DFT results

CrGa4 in Im-3m
functional: r²SCAN
Raman efficiency of the strongest peak: 0 ×10⁻⁹ per cm per sr
total Raman scattering efficiency: 0 ×10⁻⁹ per cm per sr

L10 NiFe
functional: r²SCAN
Raman efficiency of the strongest peak: 0 ×10⁻⁹ per cm per sr
total Raman scattering efficiency: 0 ×10⁻⁹ per cm per sr

rock salt vanadium mononitride in Fm-3m, #225
functional: r²SCAN
Raman efficiency of the strongest peak: 0 ×10⁻⁹ per cm per sr
total Raman scattering efficiency: 0 ×10⁻⁹ per cm per sr

PuSn3 in Pm-3m
functional: r²SCAN
Raman efficiency of the strongest peak: 0 ×10⁻⁹ per cm per sr
total Raman scattering efficiency: 0 ×10⁻⁹ per cm per sr